Calculated properties

Q: What does PBEsol give for Ta at the (11-23)[1-100] symmetric tilt grain boundary in hcp Ru (one solute atom per 0.83 nm²) (remark: the same calculation in r2SCAN missed its lab check)?
A: The solute segregation energy to the lowest-energy site from a substitutional site in bulk Ru (negative if bound) is -0.92 eV.